DFT results

## PtBaSi3 (I4mm), neutral carbon at an interstitial site, calculated in a cell of 25 atoms
GGA-PBEsol results
mean density of states in a window of roughly ±0.4 eV centred on EF: 0.328 states/eV per atom

## W3Hf3C5 (Cm), tantalum incorporated on the hafnium sublattice (site 1 of 2), 16.7% Ta substitution
revPBE results
mean density of states in a window of roughly ±0.4 eV centred on EF: 0.356 states/eV per atom

## TiNbCu2 (P2/m), (100) surface, 14.4 Å film
DFT-LDA results
mean density of states in a window of roughly ±0.2 eV centred on EF: 0.970 states/eV per atom

## magnesium telluride (MgTe), slab cut parallel to the (001) plane, about 12 Å thick, with selenium in place of the outermost tellurium
GGA-PBE results
E_vac − E_CBM: 3.8 eV